Mg2Al2Se5 (P-3m1, trigonal) | PET-MAD-S 1.6+D3(BJ) (machine-learned potential) | average volume per atom: 22.9 Å^3/atom